According to DFT (PBEsol), MnPb3Ru4 (I4/mmm) (biaxial ε∥ = -0.8%, (001) plane) has a density of states within about 0.4 eV of the Fermi level of 0.635 states/eV per atom, a largest spin moment on one atom of 3.463 μB, an energy relative to the unstrained cell of 1.749 meV/atom and a mean in-plane stress, positive in tension of -2.112 GPa.